## Mg3LiAg2 [P4/mmm]
DFT (PBEsol) results
calculated band-gap energy: 0.0 eV

## LiHg2AlSe4 [No. 82]
DFT (PBEsol) results
calculated band-gap energy: 1.0 eV

## Sn2Pb2SSe3 [No. 156], under 3 GPa pressure
PBE0 results
calculated band-gap energy: 1.6 eV

## Pb5S2SeTe2 [No. 107]
mTASK results
calculated band-gap energy: 1.5 eV

## Mg6S2SeTe3 [No. 156]
evGW0@r2SCAN results
calculated band-gap energy: 3.3 eV

## Y3AgPd2Si2Ge [No. 38], [100] axis strained uniaxially by +1%
PBEsol+DMFT results
calculated band-gap energy: 0.0 eV

## beta-acetonitrile (C2H3N)
DD-PBE0 results
calculated band-gap energy: 10.8 eV

## SnSi4 [No. 119]
HSE06 hybrid DFT results
calculated band-gap energy: 0.8 eV